At the r2SCAN level, Zn11AuHf (space group No. 12) shows a colour CIELAB (L*) of 81, a colour CIELAB (a*) of 2, a colour CIELAB (b*) of -1 and a colour CIELAB (C*) of 2.